DFT results

triclinic LaCoN3 in No. 2 was studied in SevenNet-0 (machine-learned potential), where its atomic volume equals 15.5 Å³ per atom.
Within r2SCAN meta-GGA, hexagonal MnMoP2 in No. 194 (remark: doubtful) is found to have an atomic volume of 13.8 Å³ per atom.
orthorhombic V2Pd3Au3 in No. 69 was studied in SevenNet-0 (machine-learned potential), where its atomic volume equals 16.0 Å³ per atom.
tetragonal Fe5Pt2PdNi2 in No. 123 was studied in PET-OMat-S (machine-learned potential), where its atomic volume equals 12.7 Å³ per atom.
HfNbPt2Ge2 in Pmn21 was studied in DFT (PBEsol), where its atomic volume equals 16.1 Å³ per atom.
Within r²SCAN+SOC, Pd3In in Pmmn is found to have an atomic volume of 16.0 Å³ per atom.
Within DFT (PBEsol), monoclinic La4RhIn in No. 15 is found to have an atomic volume of 29.1 Å³ per atom.
Within r²SCAN+D3(BJ), tetragonal Nb3Te2 in No. 139 is found to have an atomic volume of 22.2 Å³ per atom.